DFT results

crystal	symmetry	functional	atomization energy per atom [eV/atom]	electronic DOS g(EF) [per eV per atom]
Sc2TlC	No. 194	DFT-r2SCAN	5.01	0.602